Simulation summary

dissociative electron capture by gaseous SeO<sub>2</sub>F<sub>2</sub> to give SeO<sub>2</sub>F + F⁻ by CCSD(T)//ωB97X-D3(BJ) (remark: not checked against measurements) => thermochemical threshold E<sub>th</sub>(0 K) 0.17 eV
the gas-phase dissociative ionization e⁻ + RuCp(dmpd) → RuCp⁺ + dmpd + 2 e⁻, dmpd: 2,4-dimethylpentadienyl by PBE0-D3(BJ)//ωB97X-D3(BJ) (remark: not checked against measurements) => thermochemical threshold E<sub>th</sub>(0 K) 10.78 eV